{"compound": "HFeS₂", "space_group": "Cmcm", "method": "GGA-PBEsol", "electron spin polarization in an energy window around EF [%]": -24.15, "largest on-site spin moment [μ_B]": 0.514}
{"compound": "Ga₆Se₇", "space_group": "P2₁/m", "system": "at 4 GPa", "method": "GGA-PBEsol", "atomic volume [Å³/atom]": 19.7}
{"compound": "SmLaCrGa6", "space_group": "F-43m", "method": "LDA", "magnetic moment [Bohr magnetons per atom]": 0.83}
{"compound": "CaMnSi", "space_group": "P4/nmm", "system": "+1.5% uniaxial strain along [001]", "method": "LDA", "magnetic moment [Bohr magnetons per atom]": 0.62}